Computed values

HSE06 hybrid DFT gives Mg<sub>2</sub>Mn<sub>2</sub>Al<sub>4</sub>Mo<sub>3</sub>O<sub>16</sub> (P6<sub>3</sub>mc) a computed energy band gap of 1.96 eV.
DD-RSH-CAM gives Ca<sub>4</sub>MgAl<sub>10</sub>C<sub>10</sub> (C2/m) a computed energy band gap of 1.92 eV.
r2SCANh gives PbCu<sub>2</sub>SiSe<sub>4</sub> (P3<sub>1</sub>21) a formation energy per atom of -0.46 eV per atom.
r2SCAN, for the best-conducting or the mean polarisation gives B-phase vanadium(IV) oxide (remark: above a zero of ε1 at 1.02 eV that is too damped to count) a lowest plasmon energy (best-conducting or mean polarization) of 10.94 eV.
r2SCAN meta-GGA gives BaLaGaO<sub>4</sub> (P2<sub>1</sub>2<sub>1</sub>2<sub>1</sub>) a net spin moment of 0.00 μ_B/atom.
Boltzmann equation in r2SCAN gives LaCuO<sub>2</sub> (P6<sub>3</sub>/mmc) (temperature: 300) a Tr(κ<sub>L</sub>)/3 (r2SCAN, T = 300 K) of 13.6 W/(m K), a κ<sub>lat</sub> along the lowest-conductivity axis (T = 300 K, BTE, r²SCAN) of 12.73 W/(m K), an anisotropy factor κ<sub>lat</sub>(max)/κ<sub>lat</sub>(min) at room temperature from the BTE with the r2SCAN meta-GGA of 1.21, a mean fractional phonon linewidth at room temperature from r²SCAN Boltzmann transport calculations of 2.51 % and a proportion of κ<sub>L</sub> due to wave-like phonon tunnelling at room temperature (Boltzmann equation, r2SCAN) of 0.97 %.
r2SCAN meta-GGA predicts that YNbN<sub>2</sub> (R3m) has a formation energy per atom of -1.51 eV per atom.
Boltzmann equation in PET-MAD, on a structure that the potential relaxed and DFT didn't predicts that LaSbSiO<sub>6</sub> (P-6c2) (temperature: 300) has a MLIP-BTE ⟨κ<sub>lat</sub>⟩ at room temperature of 11.26 W/(m K), a lattice contribution to the thermal conductivity at room temperature, maximum over all directions (Boltzmann transport, machine-learnt potential) of 11.45 W/(m K), a MLIP-BTE phonon thermal conductivity at room temperature, minimised over all directions of 10.87 W/(m K), a ratio of largest to smallest principal lattice thermal conductivity at room temperature from the phonon Boltzmann equation with a machine-learnt potential of 1.05, an isotropic average of κ<sub>l</sub> at room temperature in the absence of isotopic disorder (MLFF-based Boltzmann transport calculation) of 11.29 W/(m K) and a mean ratio of phonon linewidth to phonon frequency at room temperature from the Boltzmann equation with MLIP force constants of 0.95 %.
r2SCAN's bands fitted to HSE06's (with spin-orbit coupling) predicts that Ag₂HgSnTe₄ (No. 82) has an E<sub>g</sub> used (HSE06+SOC, < 0 for band overlap) of 0.29 eV.
a learned potential, quasi-harmonic to first order, on a structure that the potential relaxed and DFT didn't gives Ca<sub>4</sub>Re<sub>6</sub>O<sub>19</sub> (I23) a mean linear thermal expansivity at room temperature calculated with a machine-learned force field (MLFF) of 7.3 ppm/K, a mean α<sub>L</sub> (ML potential, 300–1000 K) of 8.5 ppm/K, an average Grüneisen parameter at room temperature from a machine-learning potential of 1.10, a thermal pressure coefficient at room temperature from a machine-learning potential of 2.73 MPa/K, an axial thermal expansivity along a at room temperature using a machine-learned force field of 7.3 ppm/K and a coefficient of thermal expansion in the b direction at room temperature calculated with a machine learning interatomic potential of 7.3 ppm/K.
r2SCAN meta-GGA gives TaBi7H2 (C2/m) a ρ of 9.25 g cm⁻³, an E<sub>hull</sub> (compound itself excluded from the hull) of 40 meV atom⁻¹, a crystal binding energy relative to isolated atoms of 2.87 eV per atom and an electronic DOS g(E<sub>F</sub>) of 0.14 per eV per atom.
HSE06 hybrid DFT gives MgSb2Se2S2 (Pnma) a computed energy band gap of 1.74 eV.
r2SCAN meta-GGA gives Sc2AsSe (R-3m) (spin-orbit: if heavy) a phonon-limited resistivity at room temperature along the most conductive direction (r2SCAN, with any spin-orbit correction) of 17.67 μΩ-cm, a maximum-to-minimum directional resistivity ratio from r2SCAN with any spin-orbit coupling correction of 1.25, a phonon-limited electrical resistivity at 77 K from the Ziman formula of 2.25 μΩ-cm, a temperature coefficient of the phonon-limited resistivity at room temperature (r2SCAN, with any spin-orbit correction) of 0.377 % per K, a Drude momentum relaxation time of electrons at room temperature in r2SCAN, with any spin-orbit coupling correction included of 12.4 fs and a plasma frequency (r2SCAN, with any SOC correction) of 4.56 eV.
Boltzmann equation in r2SCAN gives SrWSiN<sub>4</sub> (P6<sub>3</sub>) (temperature: 300) a lattice thermal conductivity (κ<sub>xx</sub> + κ<sub>yy</sub> + κ<sub>zz</sub>)/3 at room temperature (r2SCAN, BTE) of 1.57 W/(m K), a κ<sub>lat</sub> along the lowest-conductivity axis (T = 300 K, BTE, r²SCAN) of 1.38 W/(m K), an anisotropy factor κ<sub>lat</sub>(max)/κ<sub>lat</sub>(min) at room temperature from the BTE with the r2SCAN meta-GGA of 1.43, a mean relative phonon linewidth at room temperature (r2SCAN) of 2.3 % and a proportion of κ<sub>L</sub> due to wave-like phonon tunnelling at room temperature (Boltzmann equation, r2SCAN) of 32.62 %.
r2SCAN+rVV10 predicts that the (10-1) surface of Tl2PdAs2Se5 (C2/c) has a surface energy of 0.30 J/m².
r2SCAN+rVV10 gives 2H-tungsten(IV) selenide (P6<sub>3</sub>/mmc) a bulk modulus of 52 GPa. In the lab, it shows a bulk modulus of 72 GPa.